Calculated properties

Al4P3As (R3m, rhombohedral), -0.5% (0001) biaxial strain by r2SCAN meta-GGA => lowest zone-center optical phonon frequency (negative if imaginary) 74.68 cm⁻¹, lattice thermal conductivity at 300 K, averaged over x, y and z 58.64 W/(m·K), κph(300 K) perpendicular to the c axis 70.26 W/(m·K), average κL at 300 K (isotopically pure) 58.64 W/(m·K)
PbInSb2 (R-3m, rhombohedral) by DFT (PBEsol) => lowest zone-center optical phonon frequency (negative if imaginary) 70.40 cm⁻¹
MgScPtCu (F-43m) by optPBE-vdW => formation energy -0.72 eV per atom
ZnSrBa (P4/mmm, tetragonal) by DFT (PBEsol) => basal-plane ρλ 15.70 10⁻¹⁶ Ω m², product of resistivity and electron mean free path along the c direction 28.11 10⁻¹⁶ Ω m², Hill-averaged Poisson ratio 0.222, longitudinal acoustic velocity (polycrystalline average) 2.834 km/s, transverse acoustic velocity vT in polycrystalline form 1.695 km/s, Debye temperature from elastic constants 166.4 K
CuGeF6 (P-1) by MACE-MPA-0 (machine-learned potential) => lowest zone-center optical phonon frequency (negative if imaginary) 78.74 cm⁻¹
PtHgCl6 (C2/m, monoclinic), +3% uniaxial strain parallel to [001] by vdW-DF => volume per atom 27.3 Å3/atom
Zn2CdTe3 (C2221, orthorhombic) by Stillinger-Weber (force field) => volume per atom 30.1 Å3/atom
Sn2Pb2S3Te (Pmmm, orthorhombic) by r2SCAN meta-GGA => max. Γ phonon freq. (computed cell) 224.5 cm⁻¹